[ωB97M-V/SMD//B3LYP-D4] the aqueous oxidation of the Ge-H bond of Ge(SiH3)2F-H (a cluster model of SiGe) by H2O2, 3 further explicit waters, etchant at 1 mol/L, multistep oxidation (remark: this method missed its lab check; probably too high, as this functional overestimates saddles with a long O-O bond; ωB97M-V's barriers for Ge and SiGe are far above those from measured etch rates): overall free-energy barrier ΔG‡ (25 °C, largest climb from the reactants or any earlier minimum) = 141.3 kJ mol⁻¹, log10 k (Eyring, per bond, k in s⁻¹, 25 °C, 1 M etchant) = -12.0, log k_2 (Eyring, per bond, k_2 in M⁻¹ s⁻¹, 25 °C, infinite dilution) = -12.0
[ωB97X-D3(BJ)] gaseous TaClBr2, name: dibromochlorotantalum (remark: a ground state's spin is unsure): Ta partial atomic charge (Hirshfeld) = 0.42 e, Cl partial atomic charge (Hirshfeld) = -0.12 e, Hirshfeld net atomic charge on each bromine = -0.15 e, Hirshfeld atomic spin population of tantalum = 1.81, Hirshfeld atomic spin population of chlorine = 0.02, spin population (Hirshfeld) of each bromine atom = 0.09
[PBEsol on r2SCAN geometries] amorphous HfO2 and amorphous SiO2 between TiN(001) electrodes with 1.7 more O per nm², model's 3 O atoms bonded to three Hf in the amorphous SiO2 in a stack (remark: atoms' shifts narrowly missed their lab check; one small model of the interface; the shift's zero is unsure by a few tenths of an eV; includes this model's interface dipole): mean O 1s initial-state CLS with respect to the average line position 3–5.5 Å from the metal in a-HfO2 = 0.00 eV, minimum initial-state ΔE_B(O 1s) relative to the mean E_B at 3–5.5 Å from the metal in amorphous HfO2 = -0.14 eV, highest O 1s binding energy shift in the initial-state approximation, relative to the average binding energy in amorphous HfO2 at 3–5.5 Å from the metal = 0.14 eV
[PBEsol (partly with r2SCAN force constants) + T-matrix and Boltzmann transport] AlN (aluminum nitride), magnesium interstitial defect, defect charge +2, conc. 1E20 cm-3, w/o free-carrier scattering, directional avg. (remark: the same calculation in r2SCAN missed its lab check on dopants that give free carriers; the defect's scattering is probably a little low): phonon thermal conductivity at 300 K including only the defect's force-constant perturbation and not its mass = 174 W/m-K